At the r²SCAN shifted to the HSE06 gap level, RaGa2SiS6 in P1 shows a long-wavelength refractive index of 2.26, an optical dielectric constant of 5.09, a RI at 589 nm of 2.34, a long-wavelength refractive-index anisotropy of 0.033, an optical anisotropy Δn (589 nm) of 0.040 and an Abbe value of 21.